Q: What does rev-vdW-DF2 give for SiCl2OCH(CH2N(CH3)2)(CH3) on NiSi(111) with mixed Ni–Si termination (remark: this method missed its lab check)?
A: The formation energy (against CH4(g), NH3(g), H2O(g), SiH4(g), HCl(g) and H2(g)) is 0.07 eV.

Task: estimate the RPBE//rev-vdW-DF2 result for CH2CHCH2 adsorbed on O-precovered Mo(110) with 10.7 O atoms per nm² (periodic surface cell of 1.12 square nanometres) (remark: the same calculation in rev-vdW-DF2 missed its lab check on clean surfaces; the layer rearranges into a higher form than its reference, and a lower one may exist; the layer has a lower arrangement that the search missed).
Answer: formation energy ΔEf with respect to gaseous CH4 and H2 3.27 eV and ΔΔE_ads vs. clean surface (positive = weaker binding) 0.85 eV

Q: What does RPBE//rev-vdW-DF2 give for CHOH(ads) on TiSi2(021) (C49 structure, Si termination, a < c < b) (remark: the same calculation in rev-vdW-DF2 missed its lab check)?
A: The formation energy (gas-phase references: CH4, H2O, H2) is 2.31 eV.

Q: What does rev-vdW-DF2 give for C2H5 adsorbed on Si-terminated ZrSi2(021) (axes c < a < b) (remark: this method missed its lab check)?
A: The formation energy ΔEf with respect to gaseous CH4 and H2 is 0.28 eV.

Task: estimate the rev-vdW-DF2 result for CCCCC adspecies on the Si termination of NiSi2(111) (remark: this method missed its lab check).
Answer: formation energy ΔEf with respect to gaseous CH4 and H2 10.78 eV

Q: What does rev-vdW-DF2 give for ring-C6 adsorbed on Al-terminated Al3Ta(110) (ring-C6: a ring of bare carbon atoms) (remark: this method missed its lab check)?
A: The formation energy ΔEf with respect to gaseous CH4 and H2 is 11.85 eV.

Q: What does rev-vdW-DF2 give for SiH2N(CH3)2 adsorbed on the Si-terminated (10-11) surface of hexagonal MoSi2 (remark: this method missed its lab check; the surface itself rearranges; some starts fell apart, so it may be short-lived)?
A: The reaction energy of formation from gaseous CH4, NH3, SiH4 and H2 is 0.05 eV.

Q: What does RPBE//rev-vdW-DF2 give for NiO(Me-amd) on Ni(111) (Me-amd: N,N'-dimethylacetamidinate) (remark: the same calculation in rev-vdW-DF2 missed its lab check)?
A: The formation energy relative to Ni(s), CH4(g), NH3(g), H2O(g) and H2(g) is 6.72 eV.